Calculated properties

r2SCAN ΔSCF on r2SCAN+rVV10 geometries gives a C atom (in C5H14NOSn; bonded to H, 2 C and Sn) of the adsorbed product of the step O-Sn(iPr)(NMe2)2* + H2O → O-Sn(iPr)(NMe2)(OH)* + HNMe2 (earlier: Sn(iPr)(NMe2)3 binds at O-H and loses NMe2 as HNMe2) on amorphous InGaZnO4 bearing 6.9 OH groups per square nanometer (coverage 0.86 per nm²) (remark: not checked against measurements; one small patch, and a learned potential made the glass; the surface is metastable, as it has a lower form; the product may have lower forms) a core-level C 1s binding-energy shift (relative to C bonded to H, 2 C and Sn in gaseous Sn(iPr)(NMe2)3) of -0.43 eV, an initial-state part of the C 1s shift (relative to C bonded to H, 2 C and Sn in gaseous Sn(iPr)(NMe2)3) of 0.35 eV and a final-state (screening) part of the C 1s shift (relative to C bonded to H, 2 C and Sn in gaseous Sn(iPr)(NMe2)3) of -0.78 eV.
r2SCAN ΔSCF on r2SCAN+rVV10 geometries predicts that a C atom (bonded to 2 C and Si) of intact adsorbed SiPh(OMe)3 on dehydrated amorphous SiO2 with strained, exposed Si sites and 1.4 free OH/nm² (coverage 0.69 per nm²) (remark: not checked against measurements; one small patch, and a learned potential made the glass; the surface is metastable, as it has a lower form; at best metastable, as a reacted form is lower) has a core-level C 1s binding-energy shift (relative to C bonded to 2 C and Si in gaseous SiPh(OMe)3) of 0.86 eV, an initial-state part of the C 1s shift (relative to C bonded to 2 C and Si in gaseous SiPh(OMe)3) of 1.44 eV and a final-state (screening) part of the C 1s shift (relative to C bonded to 2 C and Si in gaseous SiPh(OMe)3) of -0.58 eV.
r2SCAN ΔSCF on r2SCAN+rVV10 geometries gives a C atom (in a molecule with no bond to the surface; bonded to H and 2 C; one of 5 alike) of intact adsorbed PhSH on amorphous Al2O3 bearing 7.2 OH groups per square nanometer (coverage 0.90 per nm²) (remark: not checked against measurements; one small patch, and a learned potential made the glass; the surface is metastable, as it has a lower form) a core-level C 1s binding-energy shift (relative to C bonded to H and 2 C in gaseous PhSH, a mean over 5 such atoms) of -0.20 eV, an initial-state part of the C 1s shift (relative to C bonded to H and 2 C in gaseous PhSH, a mean over 5 such atoms) of 0.67 eV and a final-state (screening) part of the C 1s shift (relative to C bonded to H and 2 C in gaseous PhSH, a mean over 5 such atoms) of -0.87 eV.
r2SCAN ΔSCF on r2SCAN+rVV10 geometries predicts that a C atom (bonded to 3 H and C; 4.0 Å above the adsorbate-free surface's top heavy atom) of intact adsorbed iPrOH on bare NiAl(110) (coverage 1.08 per nm²) (remark: not checked against measurements; the hole is probably overscreened in this small cell; a charge-transfer final state, so the main line may lie higher) has a core-level C 1s binding-energy shift (relative to C bonded to 3 H and C in gaseous iPrOH, a mean over 2 such atoms, after adding the adsorbate-free surface's work function) of 0.20 eV and a final-state (screening) part of the C 1s shift (relative to C bonded to 3 H and C in gaseous iPrOH, a mean over 2 such atoms, after adding the adsorbate-free surface's work function) of -1.47 eV.
HSE06 ΔSCF on r2SCAN+rVV10 geometries predicts that a C atom (in C7H11HfN; bonded to 3 H and N; one of 2 alike) of the adsorbed product of the step O-H* + O-Hf(C5H5)(NMe2)2* → (O)2Hf(C5H5)(NMe2)* + HNMe2 (earlier: HfCp(NMe2)3 binds at O-H and loses NMe2 as HNMe2) on hydroxylated monoclinic HfO2(001), with 7.6 bridging OH per nm² (coverage 0.95 per nm²) (remark: not checked against measurements; the product may have lower forms) has a C 1s core-level shift (CLS) from the C site with 3 H and one N as bonded neighbors in gas-phase Hf(C5H5)(NMe2)3 of -0.44 eV.
r2SCAN ΔSCF on r2SCAN+rVV10 geometries gives a C atom (bonded to H and 2 C, and to Ru of the surface; one of 4 alike) of intact adsorbed RuCp2 on clean Ru(0001) (coverage 0.99 per nm²) (remark: not checked against measurements; partly dissociated, with a bond stretched by over 18%) a work-function-corrected C 1s BE shift (adsorbate-free surface Φ added) relative to C bonded to H, 2 C and Ru in gas-phase Ru(C5H5)2 of -0.93 eV, an initial-state part of the C 1s shift (relative to C bonded to H, 2 C and Ru in gaseous RuCp2, after adding the adsorbate-free surface's work function) of 1.67 eV and a final-state (screening) part of the C 1s shift (relative to C bonded to H, 2 C and Ru in gaseous RuCp2, after adding the adsorbate-free surface's work function) of -2.60 eV.
PBEsol ΔSCF on r2SCAN+rVV10 geometries gives a C atom (in C14H17Ru; bonded to 2 H and 2 C; one of 2 alike) of reacted Ru(EtCp)2 (split into C14H17Ru (on Ta) and H (on Ta)) on clean Ta(110) (coverage 0.81 per nm²) (remark: not checked against measurements; other products may be lower; a charge-transfer final state, so the main line may lie higher) a core-level C 1s binding-energy shift (relative to C bonded to 2 H and 2 C in gaseous Ru(EtCp)2, after adding the adsorbate-free surface's work function) of -0.32 eV.
HSE06 ΔSCF on r2SCAN+rVV10 geometries gives a C atom (in C6H18HfN3; bonded to 3 H and N; one of 6 alike) of the adsorbed product of the step N-H* + Hf(NMe2)4 → N-Hf(NMe2)3* + HNMe2 on AlN(10-10) with one NH2 on each surface Al atom and one H on each surface N atom (coverage 1.08 per nm²) (remark: not checked against measurements; the product may have lower forms) a carbon 1s core-electron binding-energy shift relative to C bonded to 3 H and N in gaseous Hf(NMe2)4, averaged over 8 such atoms of -1.49 eV.
r2SCAN ΔSCF on r2SCAN+rVV10 geometries predicts that a C atom (bonded to 3 H and C; one of 6 alike) of intact adsorbed SiH2(NHtBu)2 on clean, distorted cubic TaN(100) surface (coverage 0.65 per nm²) (remark: not checked against measurements; the thin slab distorts; the surface is metastable, as it has a lower form; the slab is probably too thin, so it may be 0.4 eV off; the hole is probably overscreened in this small cell) has a core-level C 1s binding-energy shift (relative to C bonded to 3 H and C in gaseous SiH2(NHtBu)2, after adding the adsorbate-free surface's work function) of -0.59 eV and a final-state (screening) part of the C 1s shift (relative to C bonded to 3 H and C in gaseous SiH2(NHtBu)2, after adding the adsorbate-free surface's work function) of -1.61 eV.
PBEsol ΔSCF on r2SCAN+rVV10 geometries predicts that a C atom (in CH3; bonded to 3 H, and to Ga of the surface) of the adsorbed product of the step AlMe3 → AlMe2* + Me* on clean GaAs(110) slab (coverage 0.74 per nm²) (remark: not checked against measurements; the product may have lower forms) has a C 1s core-level shift (CLS) referenced to C coordinated by 3 H and Al in the free AlMe3 molecule of -1.51 eV.
PBEsol ΔSCF on r2SCAN+rVV10 geometries predicts that a C atom (bonded to 2 C and N, and to C of the surface) of intact adsorbed aniline on bare 4H-SiC(11-20) (coverage 0.93 per nm²) (remark: not checked against measurements) has a shift in carbon 1s binding energy from that of carbon bonded to nitrogen and 2 carbon atoms in aniline vapour of 0.69 eV.
PBEsol ΔSCF on r2SCAN+rVV10 geometries predicts that a C atom (bonded to 2 H, N and C; C-N 1.46 Å, C-C 1.53 Å; one of 3 alike) of intact adsorbed Hf(NEtMe)4 on pristine bixbyite-type In2O3(111) (coverage 0.56 per nm²) (remark: not checked against measurements) has a XPS chemical shift of C 1s vs. C bonded to 2 H, N and C in Hf(NEtMe)4(g) of 0.04 eV.
PBEsol ΔSCF on HSE06 geometries predicts that a C atom (bonded to 1 H at 1.08 Å and 3 Si at 1.86 to 1.87 Å; bonded to the added H; 3.9 Å into the 4H-SiC from the interface at the Si face (0001) of 4H-SiC) at a Si vacancy with added 3 H (charge 0; spin moment 1 μB; 3.1 Å into the 4H-SiC from the interface at the Si face (0001) of 4H-SiC) in a stack of SiO2 on polar 4H-SiC surfaces (remark: atoms' shifts narrowly missed their lab check; one small model of the interface; the mean of any spin-split line) has a defect-induced shift in the C 1s binding energy of the same atom of -0.02 eV.
r2SCAN ΔSCF on r2SCAN+rVV10 geometries gives a C atom (in C6H6N; bonded to H and 2 C; one of 4 alike) of the adsorbed product of the step aniline → NHPh* + H* (aniline dissociates at a bond to H) on clean Cu(111) (coverage 1.14 per nm²) (remark: not checked against measurements; the product may have lower forms) a core-level C 1s binding-energy shift (relative to C bonded to H and 2 C in gaseous aniline, C-C 1.39 to 1.40 Å, after adding the adsorbate-free surface's work function) of -0.83 eV, an initial-state part of the C 1s shift (relative to C bonded to H and 2 C in gaseous aniline, C-C 1.39 to 1.40 Å, after adding the adsorbate-free surface's work function) of 1.57 eV and a final-state (screening) part of the C 1s shift (relative to C bonded to H and 2 C in gaseous aniline, C-C 1.39 to 1.40 Å, after adding the adsorbate-free surface's work function) of -2.40 eV.
RPBE ΔSCF on r2SCAN+rVV10 geometries gives a C atom (bonded to H and 2 C, and to 3 Mo of the surface) of intact adsorbed HfCp2Me2 on clean Mo(110) (coverage 0.89 per nm²) (remark: not checked against measurements; partly dissociated, with a bond stretched by over 18%; at best metastable, as a reacted form is lower) a core-level C 1s binding-energy shift (relative to C bonded to H, 2 C and Hf in gaseous HfCp2Me2, after adding the adsorbate-free surface's work function) of -0.72 eV.
HSE06 ΔSCF on r2SCAN+rVV10 geometries predicts that a C atom (in C4H10AlO; bonded to H, O and 2 C) of the adsorbed product of the step AlMe2(OiPr) → AlMe(OiPr)* + Me* on pristine β-Si3N4(0001) (coverage 0.67 per nm²) (remark: not checked against measurements; the surface is metastable, as it has a lower form; the product may have lower forms) has a ΔE_B(C 1s) relative to C bound to H, O and 2 C in the free Me2Al(OiPr) molecule of 0.66 eV.